First-principles data

Formula	System	Theory	Length of the new B-Ge bond in the product [Å]	Length of the new Cl-Ge bond in the product [Å]
otherwise H-covered Ge(110)	reaction BCl3(g) → BCl2* + Cl* (dissociative adsorption) at two bonded surface atoms (bare Ge and bare Ge), 1.36 nm² cell	r2SCAN+rVV10	2.07	2.21